DFT results

When amorphous HfO$_{2}$ with 6.7 OH/nm² after adsorption of 6.7 HCl/nm² (simulation cell with a 1.20 nm² cross-section parallel to the surface) is calculated with r2SCAN+rVV10 (remark: a rebuilt layer, which a real surface needn't reach; from a provisional projection; one patch of a glass that a learned potential made), the mean pre-modification ICOHP of the unbroken back bonds to O for a lifted surface Hf atom that binds 3 added Cl is -5.47 eV and the mean post-modification ICOHP of the unbroken back bonds to oxygen for a lifted surface hafnium atom bonded to 3 of the added chlorine atoms is -4.87 eV. When hydroxylated α-Al2O3(0001), with 15.3 bridging OH per nm², after replacing 0.7 OH per nm² by Br (1.37 nm² cell) is calculated with r2SCAN+rVV10 (remark: from a provisional projection), the back-bond strength as mean ICOHP before modification, Al–O bonds that stay intact at surface Al bonding to 1 added Br is -4.72 eV and the final-state average ICOHP of the unbroken back bonds to O of surface Al atoms having 1 added Br neighbors is -5.00 eV. We ran r2SCAN+rVV10 on rearranged OH-terminated amorphous SiO$_{2}$ after adsorption of 1.4 HCl/nm² (simulation cell with a 1.45 nm² cross-section parallel to the surface) (remark: a rebuilt layer, which a real surface needn't reach; from a provisional projection; one patch of a glass that a learned potential made) and found that its back-bond strength as mean ICOHP before modification, Si–O bonds that stay intact at surface Si bonding to 1 added Cl is -8.71 eV and its final-state average ICOHP of the unbroken back bonds to O of surface Si atoms having 1 added Cl neighbors is -8.70 eV. When rearranged OH-terminated amorphous InGaZnO$_{4}$ after adsorption of 6.9 HCl/nm² (simulation cell with a 1.16 nm² cross-section parallel to the surface) is calculated with r2SCAN+rVV10 (remark: a rebuilt layer, which a real surface needn't reach; from a provisional projection; one patch of a glass that a learned potential made), the mean pre-modification ICOHP of the unbroken back bonds to O for a lifted surface Zn atom that binds 2 added Cl is -2.15 eV and the mean post-modification ICOHP of the unbroken back bonds to oxygen for a lifted surface zinc atom bonded to 2 of the added chlorine atoms is -2.19 eV. We ran r2SCAN+rVV10 on initially clean rutile TiO$_{2}$(110) with 0.9 adsorbed HF molecules per nm² (simulation cell with a 1.15 nm² cross-section parallel to the surface) (remark: from a provisional projection; sensitive to the slab's thickness) and found that its back-bond strength as mean ICOHP before modification, Ti–O bonds that stay intact at surface Ti bonding to 1 added F is -4.71 eV and its final-state average ICOHP of the unbroken back bonds to O of surface Ti atoms having 1 added F neighbors is -3.74 eV. When wurtzite-phase ZnO(0001), hydroxylated at 5.6 bridging OH per nm², with a subsequently adsorbed load of 3.7 HF per nm² (simulation cell with a 1.08 nm² cross-section parallel to the surface) is calculated with r2SCAN+rVV10 (remark: a rebuilt layer, which a real surface needn't reach; from a provisional projection; the polar slab has an unscreened field), the back-bond strength as mean ICOHP before modification, Zn–O bonds that stay intact at surface Zn bonding to 1 added F is -1.90 eV and the final-state average ICOHP of the unbroken back bonds to O of surface Zn atoms having 1 added F neighbors is -1.94 eV. We ran r2SCAN+rVV10 on OH-covered bixbyite-type Y$_{2}$O$_{3}$(111) with 3.1 nm⁻² bridge-bonded OH, after one-for-one Cl-for-OH exchange of 2.1 OH nm⁻² (simulation cell with a 1.94 nm² cross-section parallel to the surface) (remark: from a provisional projection) and found that its back-bond strength as mean ICOHP before modification, Y–O bonds that stay intact at surface Y bonding to 1 added Cl is -3.67 eV and its final-state average ICOHP of the unbroken back bonds to O of surface Y atoms having 1 added Cl neighbors is -3.73 eV. When HBr/MgO(100) (2.8 molecules nm⁻² adsorbed on the clean surface) (simulation cell with a 1.41 nm² cross-section parallel to the surface) is calculated with r2SCAN+rVV10 (remark: a rebuilt layer, which a real surface needn't reach; from a provisional projection), the mean pre-modification ICOHP of the unbroken back bonds to O for a lifted surface Mg atom that binds 4 added Br is -1.41 eV and the mean post-modification ICOHP of the unbroken back bonds to oxygen for a lifted surface magnesium atom bonded to 4 of the added bromine atoms is -1.32 eV.